DFT results

When the reaction HCOOH* → HCO* + OH* on Ir(211) precovered with 1.6 (MeCp) per nm² (cell cross-section 1.82 nm^2) is calculated with rev-vdW-DF2, the transition-state C–O bond length for the bond being broken is 1.83 Å, the magnitude of the imaginary frequency at the transition state in the rigid-slab approximation is 275 cm-1, the total net Bader charge of the adsorbed species in the TS geometry is -0.65 e and the ΔE_ZPE‡ for the forward reaction is -0.04 eV.

When the surface reaction CH3O* → CH3* + O* over θ-CuAl2(101) (Al/Cu termination) is calculated with rev-vdW-DF2, the transition-state C–O bond length for the bond being broken is 2.17 Å, the magnitude of the imaginary frequency at the transition state in the rigid-slab approximation is 360 cm-1, the total net Bader charge of the adsorbed species in the TS geometry is -1.43 e and the ΔE_ZPE‡ for the forward reaction is -0.14 eV.